{"compound": "Al4AsPSb2", "space_group": "#42", "method": "PET-OMat-S (machine-learned potential)", "volume [Å³/atom]": 25.9}